First-principles data

BaCaSi (space group Pnma, no. 62) by HSE06 -> computed band gap 0.66 eV